Calculations on V_O in TiN(001)/a-ZrO₂/TiN(001) with 5.2 additional O/nm² (3-fold Zr-coordinated site in a-ZrO₂, 6.0 Å from the electrode's outermost plane at interface 1, 8.6×10¹³ cm⁻²) with LAK (remark: one site in one model; the defect moves or rebonds away from this site; includes another atom's leaving its site) yield a charge state at the electrode's Fermi level of 2 e and a number of Bader electrons that the electrode gains from the defect of 0.82.
Calculations on Al substituting for Hf in a TiN(001)/monoclinic HfO₂(010)/TiN(001) stack carrying 3.7 extra O atoms per nm² (in m-HfO₂, 5.9 Å from the outermost atomic plane of the electrode at interface 1, coordinated by 7 O, 9.4×10¹³ cm⁻²) with LAK (remark: one site in one model) yield a charge state at the electrode's Fermi level of -1 e, a number of Bader electrons that the electrode gains from the defect of -0.45 and a Bader charge of the Al atom of 2.60 e.